Computed values

compound & system & method & remark & lower bound on log10 of the Ru(0001):hydroxylated Si$_{3}$N$_{4}$ uptake-rate ratio at 150 °C & lower bound on log10 of the Ru(0001):hydroxylated Si$_{3}$N$_{4}$ uptake-rate ratio at 250 °C & lower bound on log10 of the Ru(0001):hydroxylated Si$_{3}$N$_{4}$ uptake-rate ratio at 350 °C & upper limit of log10 of the uptake rate on Ru(0001) over that on hydroxylated Si$_{3}$N$_{4}$ at 150 °C & upper limit of log10 of the uptake rate on Ru(0001) over that on hydroxylated Si$_{3}$N$_{4}$ at 250 °C & upper limit of log10 of the uptake rate on Ru(0001) over that on hydroxylated Si$_{3}$N$_{4}$ at 350 °C \\
\hline
bare Ru(0001) surface relative to the β-Si$_{3}$N$_{4}$(0001) surface with OH and NH densities of 6.0 and 6.0 nm⁻² & initial uptake of tricarbonyl(1,3-cyclohexadiene)ruthenium with no inhibitor, precursor at 10 Pa & transition-state theory on rev-vdW-DF2//r2SCAN+rVV10 (no better than guessing on published processes) & this method missed its lab check on sticking probabilities; first steps on ideal surfaces, not a film's selectivity; the limits are for a further step that takes 1 s or no time; the slab has a lower form; this approach missed its lab check on selectivity; uptake on Ru(0001) may be too high & 13.9 & 12.2 & 11.0 & 17.8 & 15.3 & 13.6 \\